{"compound": "orthorhombic Ge2As2O", "space_group": "#36", "method": "GGA-PBEsol", "hole effective mass m_h* harmonically averaged over directions [mₑ]": 0.365}
{"compound": "rhombohedral NiTiCl6", "space_group": "#146", "system": "two-dimensional structure, 2 ML", "method": "rev-vdW-DF2", "remark": "doubtful", "hole effective mass m_h* harmonically averaged over directions [mₑ]": 4.243}
{"compound": "rhombohedral CoNiTi2O6", "space_group": "#146", "method": "r²SCAN", "remark": "not the ground state; doubtful", "hole effective mass m_h* harmonically averaged over directions [mₑ]": 6.748}
{"compound": "rhombohedral SnZnSe2", "space_group": "#160", "method": "LDA", "remark": "doubtful: the gap is so narrow that the bands may be inverted", "hole effective mass m_h* harmonically averaged over directions [mₑ]": 0.303}
{"compound": "rhombohedral Sb2ScFeO6", "space_group": "#160", "method": "LDA", "remark": "not the ground state", "hole effective mass m_h* harmonically averaged over directions [mₑ]": 1.229, "largest on-site spin moment [Bohr magnetons]": 4.085}
{"compound": "monoclinic Si3GeO8", "space_group": "#5", "method": "revPBE", "hole effective mass m_h* harmonically averaged over directions [mₑ]": 2.362}
{"compound": "rhombohedral Sc2GaAlO6", "space_group": "#146", "method": "PW91", "remark": "doubtful", "hole effective mass m_h* harmonically averaged over directions [mₑ]": 1.087}
{"compound": "monoclinic Sn2Ge2Se2STe", "space_group": "#6", "method": "rev-vdW-DF2", "hole effective mass m_h* harmonically averaged over directions [mₑ]": 0.495, "enthalpy of mixing ΔH_mix from the Pm end members Sn2Ge2Se3Te and Sn2Ge2S3Te [meV atom⁻¹]": 4.688}
{"compound": "MoSTe", "space_group": "P63mc", "method": "PBE+D3(BJ)", "hole effective mass m_h* harmonically averaged over directions [mₑ]": 0.902}
{"compound": "monoclinic SnGeBi4Te8", "space_group": "#12", "method": "GLLB-SC", "hole effective mass m_h* harmonically averaged over directions [mₑ]": 0.108}
{"compound": "hexagonal Ga2TeSe", "space_group": "#186", "system": "two-dimensional structure, 1 monolayer", "method": "LDA", "hole effective mass m_h* harmonically averaged over directions [mₑ]": 0.183}
{"compound": "triclinic CsK3Tl4O4", "space_group": "#1", "method": "GGA-PBEsol", "hole effective mass m_h* harmonically averaged over directions [mₑ]": 1.866, "Hill shear modulus [GPa]": 11.70, "Hill-averaged Young's modulus [GPa]": 29.62, "maximum zone-centre phonon frequency ω_max of the modelled cell [cm^-1]": 356.8, "enthalpy of mixing ΔH_mix from the C2/m end members KTlO and CsTlO [meV atom⁻¹]": 10.82, "Poisson's ratio (Hill)": 0.266}
{"compound": "trigonal Sn2GeSeTe2", "space_group": "#156", "method": "GGA-PBE", "hole effective mass m_h* harmonically averaged over directions [mₑ]": 0.147, "Hill shear modulus [GPa]": 19.91, "Hill-averaged Young's modulus [GPa]": 49.51, "C11 [GPa]": 74.71, "C12 [GPa]": 18.94}
{"compound": "orthorhombic GeSnSiN4", "space_group": "#24", "method": "GGA-PBEsol", "remark": "doubtful", "hole effective mass m_h* harmonically averaged over directions [mₑ]": 1.742}
{"compound": "Si2Te3S", "space_group": "C2", "method": "GGA-PBE", "hole effective mass m_h* harmonically averaged over directions [mₑ]": 0.799, "Hill shear modulus [GPa]": 11.08, "Hill-averaged Young's modulus [GPa]": 26.85, "maximum zone-centre phonon frequency ω_max of the modelled cell [cm^-1]": 456.0, "enthalpy of mixing ΔH_mix from the I-42d end members SiS2 and SiTe2 [meV atom⁻¹]": 20.23, "Poisson's ratio (Hill)": 0.211}
{"compound": "rhombohedral Na2TaNbO6", "space_group": "#146", "method": "GGA-PBE", "remark": "doubtful", "hole effective mass m_h* harmonically averaged over directions [mₑ]": 4.683}